Calculated properties

Formula  Space group  Case  Functional  Electron affinity [eV]
HgTe<sub>2</sub>Zn  R3m  (11-20) face, 4.4 Å thick layer  GGA-PBEsol  3.57